Calculated properties

Task: estimate the hybrid DFT (HSE06) result for an H atom in an interstitial position near the boundary between nitrided SiO2 and 4H-SiC polar faces (2.1 Å into the 4H-SiC from interface 2, the C face, (000-1), of 4H-SiC against nitrided SiO2, bonded to 1 C at charge +1, bonded to 1 C at charge -1) (remark: one site in one model; this method missed its lab check).
Answer: (+1/0) charge transition level above the VBM of 4H-SiC 1.29 eV, E_CBM − ε(+1/0) in 4H-SiC 1.85 eV, thermodynamic charge-state transition energy (+1/0) measured from the valence band top of amorphous SiO2 3.58 eV, E_c − E(+1/0), amorphous SiO2 3.89 eV, (0/-1) charge transition level above the VBM of 4H-SiC 1.56 eV and E_CBM − ε(0/-1) in 4H-SiC 1.58 eV